a-Ga-Zn-O (cation ratio Ga:Zn = 1:2), O atom (bonded to 2 Ga and 2 Zn at 1.86 to 2.24 Å), quenched sample no. 4, free of defects; r²SCAN with semicore states (remark: such values missed their lab check; a learned potential made the glass); C_Q(¹⁷O) -3.60 MHz
pre-reaction complex of the gas-phase insertion CoCl2 + SiF2 → Co(SiClF2)Cl, quartet spin state; PW6B95-D3(BJ)//ωB97X-D3(BJ) (remark: not checked against measurements); enthalpy change from the free reactants at 298 K -60.7 kJ mol⁻¹